{"compound": "Cu2O", "space_group": "Pn-3m", "system": "interstitial K", "method": "r²SCAN", "remark": "the guest may have taken a host atom's site; this charge state isn't settled", "distance from the K atom to its nearest neighbour, O (charge +1) [Å]": 2.43}
{"compound": "Aurivillius-phase SrBi2Ta2O9", "space_group": "Cmc21", "system": "K on Bi's site", "method": "HSE06", "remark": "this charge state isn't settled", "distance from the K atom to its nearest neighbour, O (charge +4) [Å]": 2.63, "displacement of the K atom from the lattice site (charge +4) [Å]": 0.72, "distance from the K atom to its nearest neighbour, O (charge +3) [Å]": 2.61, "displacement of the K atom from the lattice site (charge +3) [Å]": 1.00, "distance from the K atom to its nearest neighbour, O (charge +2) [Å]": 2.63, "displacement of the K atom from the lattice site (charge +2) [Å]": 1.14}
{"compound": "hafnium oxide (HfO2)", "space_group": "No. 29", "system": "substitutional potassium impurity at the hafnium site", "method": "DD-RSH-CAM", "distance from the K atom to its nearest neighbour, O (charge +3) [Å]": 2.35, "displacement of the K atom from the lattice site (charge +3) [Å]": 0.50, "distance from the K atom to its nearest neighbour, O (charge 0) [Å]": 2.39, "displacement of the K atom from the lattice site (charge 0) [Å]": 0.43, "distance from the K atom to its nearest neighbour, O (charge -1) [Å]": 2.40, "displacement of the K atom from the lattice site (charge -1) [Å]": 0.42}
{"compound": "anatase (titanium dioxide)", "system": "substitutional potassium impurity at the titanium site", "method": "HSE06", "remark": "this charge state isn't settled", "distance from the K atom to its nearest neighbour, O (charge -3) [Å]": 2.23, "displacement of the K atom from the lattice site (charge -3) [Å]": 0.01}
{"compound": "indium gallium zinc oxide (ZnInGaO4)", "space_group": "No. 160", "system": "substitutional potassium impurity at the zinc site", "method": "DD-RSH-CAM", "distance from the K atom to its nearest neighbour, O (charge +1) [Å]": 2.33, "displacement of the K atom from the lattice site (charge +1) [Å]": 1.00, "distance from the K atom to its nearest neighbour, O (charge 0) [Å]": 2.30, "displacement of the K atom from the lattice site (charge 0) [Å]": 0.12, "distance from the K atom to its nearest neighbour, O (charge -1) [Å]": 2.29, "displacement of the K atom from the lattice site (charge -1) [Å]": 0.10}
{"compound": "alpha-Al2O3", "space_group": "R-3c", "system": "K on Al's site", "method": "HSE06", "remark": "this charge state isn't settled", "distance from the K atom to its nearest neighbour, O (charge +2) [Å]": 2.19, "displacement of the K atom from the lattice site (charge +2) [Å]": 0.56, "distance from the K atom to its nearest neighbour, O (charge +1) [Å]": 2.19, "displacement of the K atom from the lattice site (charge +1) [Å]": 0.53, "distance from the K atom to its nearest neighbour, O (charge -1) [Å]": 2.13, "displacement of the K atom from the lattice site (charge -1) [Å]": 0.54}
{"compound": "B-tantalum pentoxide", "space_group": "No. 15", "system": "substitutional potassium impurity at the tantalum site", "method": "DD-RSH-CAM", "remark": "this charge state isn't settled", "distance from the K atom to its nearest neighbour, O (charge -4) [Å]": 2.30, "displacement of the K atom from the lattice site (charge -4) [Å]": 0.11}
{"compound": "bixbyite indium oxide", "space_group": "No. 206", "system": "substitutional potassium impurity at the indium site, on the 8a site with 6 O neighbours at a mean 2.18 Å", "method": "r²SCAN", "remark": "this charge state isn't settled", "distance from the K atom to its nearest neighbour, O (charge -1) [Å]": 2.48, "displacement of the K atom from the lattice site (charge -1) [Å]": 0.11, "distance from the K atom to its nearest neighbour, O (charge -2) [Å]": 2.49, "displacement of the K atom from the lattice site (charge -2) [Å]": 0.01}